Calculations on KScMo2O8 (space group P-3m1) with r2SCAN yield a band gap pressure coefficient of 6.5 meV/GPa, a theoretical ∂Eg/∂(ln V) of -0.21 eV, a theoretical volume deformation potential of the minimum direct band gap of -0.21 eV and a bulk modulus of 31.7 GPa.
Calculations on ZnS2 (space group Pa-3) with r2SCAN yield a band gap pressure coefficient of 3.8 meV/GPa, a theoretical ∂Eg/∂(ln V) of -0.30 eV, a theoretical volume deformation potential of the minimum direct band gap of 3.60 eV and a bulk modulus of 80.8 GPa.
With r2SCAN, we obtain for Na3SiO3(OH)·H2O (space group P2_1/c, No. 14) a band gap pressure coefficient of 110 meV/GPa, a theoretical ∂Eg/∂(ln V) of -5.69 eV, a theoretical volume deformation potential of the minimum direct band gap of -5.77 eV and a bulk modulus of 51.8 GPa.
Calculations on Au2BaF12 (space group P-4m2, No. 115) with r2SCAN+rVV10 yield a band gap pressure coefficient of -118 meV/GPa, a theoretical ∂Eg/∂(ln V) of 2.18 eV, a theoretical volume deformation potential of the minimum direct band gap of 2.05 eV and a bulk modulus of 18.4 GPa.
With r2SCAN+rVV10, we obtain for Mg2TeS (space group R3m, No. 160) a band gap pressure coefficient of 34.1 meV/GPa, a theoretical ∂Eg/∂(ln V) of -1.59 eV, a theoretical volume deformation potential of the minimum direct band gap of -1.59 eV and a bulk modulus of 46.5 GPa.
Calculations on AgYSrSe3 (space group P2_1/m, No. 11) with r2SCAN+rVV10 yield a band gap pressure coefficient of -39.4 meV/GPa, a theoretical ∂Eg/∂(ln V) of 1.92 eV, a theoretical volume deformation potential of the minimum direct band gap of 1.51 eV and a bulk modulus of 48.7 GPa.
Calculations on Sr2BiAuO6 (space group C2/m) with r2SCAN yield a band gap pressure coefficient of 46.6 meV/GPa, a theoretical ∂Eg/∂(ln V) of -4.55 eV, a theoretical volume deformation potential of the minimum direct band gap of -3.51 eV and a bulk modulus of 97.7 GPa.
Calculations on C24H20N4O4 (space group P-1, No. 2) with r2SCAN+rVV10 yield a band gap pressure coefficient of -117 meV/GPa, a theoretical ∂Eg/∂(ln V) of 1.63 eV, a theoretical volume deformation potential of the minimum direct band gap of 1.51 eV and a bulk modulus of 13.9 GPa.
With r2SCAN+rVV10, we obtain for C11H13NO (space group P2_1, No. 4) a band gap pressure coefficient of -113 meV/GPa, a theoretical ∂Eg/∂(ln V) of 1.13 eV and a bulk modulus of 10.0 GPa.
With r2SCAN, we obtain for CuSrP2O7 (space group P2_1/c, No. 14) a band gap pressure coefficient of -4.6 meV/GPa, a theoretical ∂Eg/∂(ln V) of 0.33 eV, a theoretical volume deformation potential of the minimum direct band gap of 0.30 eV, a log-log slope of magnetic moment versus volume of 0.01 and a bulk modulus of 71.6 GPa.
With r2SCAN, we obtain for KV3O6(SeO3)2 (space group P63) a band gap pressure coefficient of -29.6 meV/GPa, a theoretical ∂Eg/∂(ln V) of 0.77 eV, a theoretical volume deformation potential of the minimum direct band gap of 0.86 eV and a bulk modulus of 25.9 GPa.
With r2SCAN+rVV10, we obtain for Ga4BaSe7 (space group Pc, No. 7) a band gap pressure coefficient of 41.9 meV/GPa, a theoretical ∂Eg/∂(ln V) of -1.48 eV, a theoretical volume deformation potential of the minimum direct band gap of -1.48 eV and a bulk modulus of 35.3 GPa.
Calculations on Fe2Cs6O5 (space group C2/m, No. 12) with r2SCAN+U+rVV10 yield a band gap pressure coefficient of 120 meV/GPa, a theoretical ∂Eg/∂(ln V) of -3.93 eV, a theoretical volume deformation potential of the minimum direct band gap of -3.92 eV, a log-log slope of magnetic moment versus volume of 0.11 and a bulk modulus of 32.7 GPa.
With r2SCAN+rVV10, we obtain for Hg2MgSe2S (space group Cmc2_1, No. 36) a band gap pressure coefficient of 39.5 meV/GPa, a theoretical ∂Eg/∂(ln V) of -2.16 eV, a theoretical volume deformation potential of the minimum direct band gap of -2.16 eV and a bulk modulus of 54.7 GPa.
Calculations on Cd2Sr2KSb3 (space group Pnma, No. 62) with r2SCAN+rVV10 yield a band gap pressure coefficient of -11.9 meV/GPa, a theoretical ∂Eg/∂(ln V) of 0.42 eV, a theoretical volume deformation potential of the minimum direct band gap of 0.42 eV and a bulk modulus of 35.2 GPa.
With r2SCAN, we obtain for Ti3Ca2O8 (space group P6_3mc, No. 186) a band gap pressure coefficient of 12.0 meV/GPa, a theoretical ∂Eg/∂(ln V) of -1.56 eV, a theoretical volume deformation potential of the minimum direct band gap of -1.92 eV and a bulk modulus of 131 GPa.
With r2SCAN, we obtain for YbAgO2 (space group R-3m) a band gap pressure coefficient of 1.9 meV/GPa, a theoretical ∂Eg/∂(ln V) of -0.22 eV, a theoretical volume deformation potential of the minimum direct band gap of -0.82 eV, a log-log slope of magnetic moment versus volume of 0.01 and a bulk modulus of 116 GPa.
With r2SCAN, we obtain for InRhTeO6 (space group P-31c) a band gap pressure coefficient of 41.7 meV/GPa, a theoretical ∂Eg/∂(ln V) of -7.02 eV, a theoretical volume deformation potential of the minimum direct band gap of -7.28 eV and a bulk modulus of 169 GPa.
With r2SCAN+rVV10, we obtain for C6H7NO3 (space group P2_1/m, No. 11) a band gap pressure coefficient of -161 meV/GPa, a theoretical ∂Eg/∂(ln V) of 2.31 eV, a theoretical volume deformation potential of the minimum direct band gap of 2.04 eV and a bulk modulus of 14.3 GPa.
Calculations on C12H8MnN10 (space group P-1, No. 2) with r2SCAN+rVV10 yield a band gap pressure coefficient of -86.9 meV/GPa, a theoretical ∂Eg/∂(ln V) of 1.00 eV, a theoretical volume deformation potential of the minimum direct band gap of 1.09 eV, a log-log slope of magnetic moment versus volume of -0.04 and a bulk modulus of 11.5 GPa.
With r2SCAN+U, we obtain for MoLaF6 (space group C2/m, No. 12) a band gap pressure coefficient of 13.9 meV/GPa, a theoretical ∂Eg/∂(ln V) of -0.82 eV, a theoretical volume deformation potential of the minimum direct band gap of -0.91 eV, a log-log slope of magnetic moment versus volume of 0.01 and a bulk modulus of 59.0 GPa.
With r2SCAN, we obtain for Ta2ZnO6 (space group Imm2, No. 44) a band gap pressure coefficient of 16.2 meV/GPa, a theoretical ∂Eg/∂(ln V) of -3.11 eV, a theoretical volume deformation potential of the minimum direct band gap of -3.55 eV and a bulk modulus of 192 GPa.
With r2SCAN+U, we obtain for Cr2InF6 (space group C2, No. 5) a band gap pressure coefficient of -33.2 meV/GPa, a theoretical ∂Eg/∂(ln V) of 0.99 eV, a theoretical volume deformation potential of the minimum direct band gap of 0.99 eV, a log-log slope of magnetic moment versus volume of 0.01 and a bulk modulus of 29.6 GPa.
With r2SCAN, we obtain for Na3B3O8H4 (space group Cc, No. 9) a band gap pressure coefficient of 123 meV/GPa, a theoretical ∂Eg/∂(ln V) of -5.65 eV, a theoretical volume deformation potential of the minimum direct band gap of -5.18 eV and a bulk modulus of 45.7 GPa.